Computed values

Ba-Sr-Ca compound Ba4Sr2Ca5 in Pbam, #55 by r2SCAN → Fermi-level DOS projected onto Ba 5d orbitals (per eV per Ba atom) 0.91, Fermi-level DOS projected onto Sr 4d orbitals (per eV per Sr atom) 0.60, Fermi-level DOS projected onto Ca 3d orbitals (per eV per Ca atom) 0.49
lanthanum zirconium palladium antimonide (LaZrPd2Sb2) in P-3m1, #164 by r2SCAN → Fermi-level DOS projected onto La 5d orbitals (per eV per La atom) 0.21, Fermi-level DOS projected onto La 4f orbitals (per eV per La atom) 0.046, Fermi-level DOS projected onto Zr 4d orbitals (per eV per Zr atom) 0.54, Fermi-level DOS projected onto Pd 4d orbitals (per eV per Pd atom) 0.097, Fermi-level DOS projected onto Sb 5s orbitals (per eV per Sb atom) 0.003, Fermi-level DOS projected onto Sb 5p orbitals (per eV per Sb atom) 0.083
Y-Ni-Al compound YNi2Al3 in Cmcm, #63 by r2SCAN → Fermi-level DOS projected onto Y 4d orbitals (per eV per Y atom) 0.78, Fermi-level DOS projected onto Ni 3d orbitals (per eV per Ni atom) 0.43, Fermi-level DOS projected onto Al 3p orbitals (per eV per Al atom) 0.23
Pd-Cd compound PdCd in P4/mmm, #123 by r2SCAN → Fermi-level DOS projected onto Pd 4d orbitals (per eV per Pd atom) 0.11, Fermi-level DOS projected onto Cd 4d orbitals (per eV per Cd atom) 0.007
ordered LaTe0.75S0.25 in Cmmm, #65 by r2SCAN+rVV10 → Fermi-level DOS projected onto La 5d orbitals (per eV per La atom) 0.61, Fermi-level DOS projected onto La 4f orbitals (per eV per La atom) 0.13, Fermi-level DOS projected onto Te 5s orbitals (per eV per Te atom) 0.003, Fermi-level DOS projected onto Te 5p orbitals (per eV per Te atom) 0.050, Fermi-level DOS projected onto S 3p orbitals (per eV per S atom) 0.029
Ba2AlSnSe5 in Cmc21 by r2SCAN+rVV10 → Fermi-level DOS projected onto Ba 5d orbitals (per eV per Ba atom) 0.14, Fermi-level DOS projected onto Al 3p orbitals (per eV per Al atom) 0.062, Fermi-level DOS projected onto Sn 5s orbitals (per eV per Sn atom) 1.15, Fermi-level DOS projected onto Sn 5p orbitals (per eV per Sn atom) 0.14, Fermi-level DOS projected onto Se 4p orbitals (per eV per Se atom) 0.42
barium nickel copper silicide (Ba2Ni4CuSi4) in C2/m, #12 by r2SCAN → Fermi-level DOS projected onto Ba 5d orbitals (per eV per Ba atom) 0.58, Fermi-level DOS projected onto Ni 3d orbitals (per eV per Ni atom) 0.64, Fermi-level DOS projected onto Cu 3d orbitals (per eV per Cu atom) 0.12, Fermi-level DOS projected onto Si 3p orbitals (per eV per Si atom) 0.52
HfNbSi in Pnma by r2SCAN → Fermi-level DOS projected onto Hf 5d orbitals (per eV per Hf atom) 0.58, Fermi-level DOS projected onto Nb 4d orbitals (per eV per Nb atom) 0.69, Fermi-level DOS projected onto Si 3p orbitals (per eV per Si atom) 0.16